Calculated properties

crystal  system  functional  remark  result
amorphous SiO2 with 4.1 × 10¹⁴ F atoms/cm²  etch step (*O)SiF3 + H2O(g) → *OH + SiF3(OH)(g) (H2O breaking the last Si-O back bond; once the site has reacted with 1 HF), four-coordinate Si site, Si-F = 1.56/1.57/1.57 Å and Si-O = 1.61 Å in the initial state, 1.61 Å bond dissociates, 1.45 nm² periodic cell  r²SCAN+rVV10  one edge is a state of the slab's back; one patch of a glass that a learned potential made; one site of one small amorphous model; the surface is metastable, as it has a lower form  HOMO level of the slab before the etch step (E_vac = 0) -8.87 eV; vacuum-referenced lowest unoccupied eigenvalue of the slab prior to the step -2.41 eV; slab HOMO energy vs. vacuum after reaction, with any gas-phase product removed -8.37 eV
the reaction NHNH* → NHN* + H* on N-terminated ε-TaN(10-11)  -  rev-vdW-DF2  not checked against measurements  ΔrE for separately adsorbed species -0.40 eV
decomposition of adsorbed CH3CO to adsorbed CH3 and adsorbed CO on the Ir(211) surface  -  r²SCAN+rVV10//rev-vdW-DF2  not checked against measurements  ΔrE for separately adsorbed species -0.97 eV
amorphous InGaZnO4 quenched at 3 K/ps  O atom (neighbours Ga at 1.94 Å (which has 5 O), Ga at 1.99 Å (5 O), In at 2.24 Å (5 O), In at 2.30 Å (6 O); 1.74 Å from the defect) at an O vacancy (charge +2; the missing O was bonded to 3 Ga; nearest metals Ga at 1.7 Å, Ga at 2.1 Å, Ga at 2.7 Å, Ga at 2.7 Å and In at 3.3 Å)  LAK ΔSCF on r²SCAN geometries  not checked against measurements; a learned potential made the glass; includes a lasting rearrangement of the glass; without the cell's charged background, about 0.2 eV higher per unit of positive charge  ΔEB(O 1s) with respect to the pristine-film O average 0.02 eV
aqueous cleavage of the Si-O bond of Si(CH3)-O at a corner of the cage Si4O6, whose other corners bear H (a cluster model of a low-k organosilicate) by HF with H3O⁺  3 extra explicit H2O, [preassociated etchant] = 1 M, associative mechanism  ωB97M-V/SMD//B3LYP-D4  this method missed its lab check  reactant complex (RC) electronic energy relative to infinitely separated reactants -30.1 kJ mol⁻¹; electronic energy of TS1 (Si–F bond formation and 2 H transfers) relative to the separated reactants 6.0 kJ mol⁻¹; electronic energy of the intermediate adduct with respect to the isolated reactants -4.5 kJ mol⁻¹; second-transition-state electronic energy ΔE measured from the isolated reactants (Si–O bond scission accompanied by 2 H transfers) 9.8 kJ mol⁻¹; electronic energy of the post-reaction complex with respect to the separated reactants -113.7 kJ mol⁻¹
gaseous Ni(hfac)2  hfac: hexafluoroacetylacetonato  ωB97M-V//PBE0-D3(BJ)  a ground state's spin is unsure  multiplicity of the most stable spin state 3
conversion of aqueous [Pd(H2O)4]²⁺ to [Pd(NO3)(H2O)3]⁺ by uptake of NO3⁻ and loss of H2O  ligand, in any protonation state: nitrate  ωB97M-V/SMD//B3LYP-D4 with 12 explicit outer waters plus a DLPNO-CCSD(T) correction found without them  the same calculation in ωB97M-V/SMD missed its lab check; the method's mean absolute error on like measurements is 2.3 log units; a structure keeps a stray imaginary mode  log10 K_assoc at T = 25 °C 2.6
amorphous Al2O3  reaction Al-O + H2S → Al-SH + H-O of one molecule with one Al-O bond, at one 1.77 Å bond picked as typical, with the attacked Al bonded to 5 O, and the leaving O to 3 Al at angles of 127° and 130° to the bond  r²SCAN+rVV10  this method missed its lab check on reaction energies; a learned potential made the glass; other bonds change too; the search is unsure in glasses with a metal; the molecule falls apart with no barrier; the attacked bond doesn't fully break; includes a lasting rearrangement of the glass  reaction Gibbs energy at 25 °C and 1 bar partial pressure of each gas 4.26 eV; reaction Gibbs energy at 400 °C and 1 bar partial pressure of each gas 4.92 eV; reaction Gibbs energy at 900 °C and 1 bar partial pressure of each gas 5.75 eV